HgAs2 (Fmmm) by PET-MAD-S 1.6 (machine-learned potential) (remark: without LO-TO splitting) → highest-frequency Γ mode without LO–TO splitting 242 cm⁻¹